## Al₄YN₅ (R-3m)
DFT (PBE) results
average electron effective mass: 0.49 m_e